First-principles data

[rev-vdW-DF2//r²SCAN+rVV10] SiHCl₃ on α-cristobalite SiO₂(101) with 4.9 single silanols per nm², coverage 0.61 per nm², intact (remark: the same calculation in r2SCAN+rVV10 missed its lab check): binding energy to the surface (negative if bound) = -0.38 eV